Calculated properties

| Crystal | Case | Functional | Remark | Result |
|---|---|---|---|---|
| a-In-Zn-O (cation ratio In:Zn = 5:1) | O atom (bonded to 3 In; 3.16 Å from the defect) at an O vacancy (charge 0; the missing O was bonded to 3 In; nearest metals In at 1.6 Å, In at 1.7 Å, In at 2.0 Å and In at 3.8 Å) | r2SCAN meta-GGA | such values missed their lab check; a learned potential made the glass | ¹⁷O quadrupolar coupling constant C_Q 5.85 MHz; η (EFG) 0.41 |
| amorphous oxide with a metal composition of In:Ga:Zn = 1:4:1 | O atom (bonded to 2 Ga and 1 Zn; 2.92 Å from the defect) at an O vacancy (charge +2; the missing O was bonded to 3 Ga; nearest metals Ga at 2.4 Å, Ga at 2.8 Å, Ga at 2.9 Å, Ga at 3.2 Å and Ga at 3.3 Å) | HSE06 on r2SCAN geometries | such values missed their lab check; a learned potential made the glass; includes a lasting rearrangement of the glass | ¹⁷O quadrupolar coupling constant C_Q 3.73 MHz |
| amorphous In-Ga-Zn oxide (In:Ga:Zn = 2:3:1) | O atom (bonded to 2 In and 1 Ga; 3.10 Å from the defect) at an O vacancy holding one H (charge +1; as H on metal; the missing O was bonded to 2 In and 2 Ga; nearest metals Ga at 1.9 Å, In at 2.3 Å, Ga at 2.5 Å, In at 2.8 Å and Ga at 3.6 Å) | LAK on r2SCAN geometries | such values missed their lab check; a learned potential made the glass | ¹⁷O quadrupolar coupling constant C_Q 4.38 MHz |
| amorphous In2O3 | O atom (bonded to 3 In; 3.30 Å from the defect) at an O vacancy (charge 0; the missing O was bonded to 4 In; nearest metals In at 1.9 Å, In at 2.0 Å, In at 2.4 Å, In at 2.5 Å and In at 3.6 Å) | HSE06 on r2SCAN geometries | such values missed their lab check; a learned potential made the glass; it may ionize in a larger cell | ¹⁷O quadrupolar coupling constant C_Q 6.14 MHz |
| amorphous oxide with a metal composition of In:Ga:Zn = 1:2:1 | O atom (bonded to 1 In and 2 Ga; 3.23 Å from the defect) at an O vacancy (charge 0; the missing O was bonded to 1 In, 1 Ga and 1 Zn; nearest metals Ga at 1.7 Å, Zn at 1.7 Å, In at 2.9 Å, Ga at 3.1 Å and Ga at 3.2 Å) | HSE06 on r2SCAN geometries | such values missed their lab check; a learned potential made the glass; includes a lasting rearrangement of the glass | ¹⁷O quadrupolar coupling constant C_Q 6.88 MHz |
| a-In-Ga-O (cation ratio In:Ga = 1:1) | O atom (of a hydroxyl; neighbours Ga at 1.81 Å (which has 4 O), Ga at 1.90 Å (4 O); H at 1.016 Å; 1.02 Å from the defect) at interstitial H (charge -1; as a hydroxyl; nearest metals Ga at 2.4 Å, Ga at 2.6 Å, Ga at 2.6 Å, In at 2.7 Å and In at 3.4 Å) | HSE06 on r2SCAN geometries | such values missed their lab check; a learned potential made the glass; metals trap two of the electrons, and in HSE06 such forms are almost never as stable as charge +1 | ¹⁷O quadrupolar coupling constant C_Q 7.01 MHz; η (EFG) 0.36 |
| a-In-Zn-O (cation ratio In:Zn = 1:2) | O atom (bonded to 3 In and 1 Zn at 1.96 to 2.59 Å), no defects, quench #4 | HSE06 on r2SCAN geometries | such values missed their lab check; a learned potential made the glass | ¹⁷O quadrupolar coupling constant C_Q 2.51 MHz |
| amorphous Ga-Zn oxide (Ga:Zn = 1:5) | O atom (bonded to 4 Zn; 3.06 Å from the defect) at an O vacancy holding one H (charge -1; as H on metal; the missing O was bonded to 4 Zn; nearest metals Zn at 1.6 Å, Zn at 1.8 Å, Zn at 1.8 Å, Zn at 2.5 Å and Zn at 3.4 Å) | LAK on r2SCAN geometries | such values missed their lab check; a learned potential made the glass; metals trap two of the electrons, and in HSE06 such forms are almost never as stable as charge +1; the sign means little, as η is near 1 | ¹⁷O quadrupolar coupling constant C_Q 2.96 MHz |
| a-In-Zn-O (cation ratio In:Zn = 2:1) | O atom (bonded to 3 In; 3.55 Å from the defect) at interstitial H (charge -1; as H on metal; nearest metals In at 1.8 Å, In at 1.8 Å, In at 3.2 Å, In at 3.5 Å and In at 3.6 Å) | HSE06 on r2SCAN geometries | such values missed their lab check; a learned potential made the glass; usually not the lowest form at this charge; includes a lasting rearrangement of the glass | ¹⁷O quadrupolar coupling constant C_Q 6.23 MHz |
| a-In-Ga-O (cation ratio In:Ga = 2:1) | O atom (bonded to 3 In; 2.71 Å from the defect) at an O vacancy (charge +2; the missing O was bonded to 3 In; nearest metals In at 2.2 Å, In at 2.3 Å, In at 2.5 Å, In at 3.4 Å and In at 3.4 Å) | LAK on r2SCAN geometries | such values missed their lab check; a learned potential made the glass | ¹⁷O quadrupolar coupling constant C_Q 6.18 MHz |
| a-In-Ga-O (cation ratio In:Ga = 1:5) | O atom (bonded to 1 In and 2 Ga; 2.76 Å from the defect) at an O vacancy (charge +2; the missing O was bonded to 1 In and 2 Ga; nearest metals Ga at 2.1 Å, Ga at 2.4 Å, In at 2.5 Å, Ga at 3.6 Å and Ga at 3.6 Å) | LAK on r2SCAN geometries | such values missed their lab check; a learned potential made the glass; includes a lasting rearrangement of the glass | ¹⁷O quadrupolar coupling constant C_Q 4.88 MHz |
| a-In-Ga-O (cation ratio In:Ga = 1:2) | O atom (bonded to 1 In and 2 Ga; 2.81 Å from the defect) at an O vacancy holding two H (charge +2; as one H on metal and a hydroxyl; the missing O was bonded to 3 Ga; nearest metals Ga at 2.0 Å, Ga at 2.1 Å, Ga at 2.3 Å, Ga at 2.8 Å and Ga at 3.1 Å) | r2SCAN meta-GGA | such values missed their lab check; a learned potential made the glass | ¹⁷O quadrupolar coupling constant C_Q 5.97 MHz; η (EFG) 0.44 |
| amorphous oxide with a metal composition of In:Ga:Zn = 5:1:6 | O atom (bonded to 4 Zn; 2.79 Å from the defect) at an O vacancy holding one H (charge +1; as H on metal; the missing O was bonded to 2 In and 2 Zn; nearest metals In at 1.8 Å, In at 2.1 Å, Zn at 2.4 Å, Zn at 2.7 Å and Zn at 2.9 Å) | r2SCAN meta-GGA | such values missed their lab check; a learned potential made the glass; includes a lasting rearrangement of the glass | ¹⁷O quadrupolar coupling constant C_Q 1.82 MHz; η (EFG) 0.40 |
| amorphous oxide with a metal composition of In:Ga:Zn = 3:2:1 | O atom (neighbours In at 2.06 Å (which has 6 O), In at 2.06 Å (6 O), In at 2.13 Å (6 O); 3.76 Å from the defect) at interstitial H (charge -1; as H on metal; nearest metals Ga at 1.5 Å, In at 2.3 Å, Ga at 3.4 Å, Ga at 3.7 Å and Zn at 3.8 Å) | LAK on r2SCAN geometries | such values missed their lab check; a learned potential made the glass; usually not the lowest form at this charge; includes a lasting rearrangement of the glass | ¹⁷O quadrupolar coupling constant C_Q 3.92 MHz; η (EFG) 0.50 |
| a-Ga-Zn-O (cation ratio Ga:Zn = 1:1) | O atom (bonded to 1 Ga and 3 Zn; 2.57 Å from the defect) at an O vacancy (charge 0; the missing O was bonded to 2 Ga and 2 Zn; nearest metals Ga at 1.2 Å, Ga at 1.6 Å, Zn at 2.4 Å, Zn at 2.4 Å and Zn at 3.4 Å) | HSE06 on r2SCAN geometries | such values missed their lab check; a learned potential made the glass | ¹⁷O quadrupolar coupling constant C_Q -3.15 MHz |
| amorphous oxide with a metal composition of In:Ga:Zn = 1:1:2 | O atom (bonded to 2 Ga and 1 Zn; 3.54 Å from the defect) at an O vacancy with one H 2.2 Å away (charge -1; as H on metal; the missing O was bonded to 2 Ga and 1 Zn; the metals nearest to the vacant site are Ga at 1.6 Å, Zn at 1.7 Å, Ga at 2.7 Å, Zn at 3.1 Å and Zn at 3.2 Å) | r2SCAN meta-GGA | such values missed their lab check; a learned potential made the glass; metals trap two of the electrons, and in HSE06 such forms are almost never as stable as charge +1; includes a lasting rearrangement of the glass | ¹⁷O quadrupolar coupling constant C_Q 5.18 MHz; η (EFG) 0.58 |
| Ga2O3 in the amorphous state | O atom (bonded to 3 Ga; 2.79 Å from the defect) (the higher in coupling of 2 such) at an O vacancy holding one H (charge +1; as H on metal; the missing O was bonded to 3 Ga; nearest metals Ga at 1.9 Å, Ga at 2.2 Å, Ga at 2.2 Å, Ga at 3.2 Å and Ga at 3.4 Å) | r2SCAN meta-GGA | such values missed their lab check; a learned potential made the glass | ¹⁷O quadrupolar coupling constant C_Q 6.46 MHz; η (EFG) 0.28 |
| a-Ga-Zn-O (cation ratio Ga:Zn = 1:2) | O atom (bonded to 1 Ga and 2 Zn; 3.95 Å from the defect) at interstitial H (charge +1; as a hydroxyl; nearest metals Zn at 2.2 Å, Ga at 2.5 Å, Zn at 2.5 Å, Zn at 2.9 Å and Ga at 3.0 Å) | LAK on r2SCAN geometries | such values missed their lab check; a learned potential made the glass | ¹⁷O quadrupolar coupling constant C_Q 5.12 MHz |
| amorphous oxide with a metal composition of In:Ga:Zn = 1:3:6 | O atom (bonded to 2 Ga and 1 Zn; 3.08 Å from the defect) at an O vacancy (charge +2; the missing O was bonded to 4 Zn; nearest metals Zn at 2.4 Å, Zn at 2.8 Å, Zn at 3.0 Å, Zn at 3.1 Å and Ga at 3.6 Å) | LAK on r2SCAN geometries | such values missed their lab check; a learned potential made the glass; includes a lasting rearrangement of the glass | ¹⁷O quadrupolar coupling constant C_Q 5.12 MHz |
| amorphous InGaZnO4 | O atom (bonded to 1 In and 3 Zn; 2.86 Å from the defect) at an O vacancy holding one H (charge -1; as H on metal; the missing O was bonded to 1 Ga and 3 Zn; nearest metals Zn at 1.6 Å, Zn at 1.8 Å, Ga at 1.9 Å, Zn at 2.0 Å and In at 3.4 Å) | r2SCAN meta-GGA | such values missed their lab check; a learned potential made the glass; metals trap two of the electrons, and in HSE06 such forms are almost never as stable as charge +1 | ¹⁷O quadrupolar coupling constant C_Q -1.91 MHz; η (EFG) 0.76 |
| a-In-Zn-O (cation ratio In:Zn = 1:3) | O atom (bonded to 1 In and 3 Zn; 3.41 Å from the defect) at interstitial H (charge -1; as H on metal; nearest metals Zn at 1.6 Å, Zn at 1.7 Å, In at 3.0 Å, Zn at 3.0 Å and In at 3.1 Å) | r2SCAN meta-GGA | such values missed their lab check; a learned potential made the glass; the structure isn't a minimum in HSE06; usually not the lowest form at this charge | ¹⁷O quadrupolar coupling constant C_Q 2.05 MHz; η (EFG) 0.78 |
| a-Ga-Zn-O (cation ratio Ga:Zn = 2:1) | O atom (bonded to 2 Ga and 1 Zn; 3.13 Å from the defect) at an O vacancy (charge +2; the missing O was bonded to 2 Ga and 2 Zn; nearest metals Ga at 2.1 Å, Zn at 2.2 Å, Ga at 2.4 Å, Ga at 3.5 Å and Zn at 3.5 Å) | r2SCAN meta-GGA | such values missed their lab check; a learned potential made the glass; includes a lasting rearrangement of the glass | ¹⁷O quadrupolar coupling constant C_Q 5.82 MHz; η (EFG) 0.23 |
| amorphous oxide with a metal composition of In:Ga:Zn = 3:1:1 | O atom (bonded to 4 In; 3.54 Å from the defect) at an O vacancy (charge 0; the missing O was bonded to 4 In; nearest metals In at 1.8 Å, In at 2.1 Å, In at 2.4 Å, In at 2.6 Å and In at 3.8 Å) | HSE06 on r2SCAN geometries | such values missed their lab check; a learned potential made the glass | ¹⁷O quadrupolar coupling constant C_Q -1.93 MHz |
| amorphous In-Ga-Zn oxide (In:Ga:Zn = 3:1:2) | O atom (bonded to 2 In and 1 Ga; 3.01 Å from the defect) at an O vacancy holding two H (charge 0; as two H on metals; the missing O was bonded to 1 In and 2 Zn; nearest metals Zn at 2.0 Å, In at 2.0 Å, Zn at 2.3 Å, In at 3.2 Å and Ga at 3.5 Å) | r2SCAN meta-GGA | such values missed their lab check; a learned potential made the glass | ¹⁷O quadrupolar coupling constant C_Q 4.69 MHz; η (EFG) 0.18 |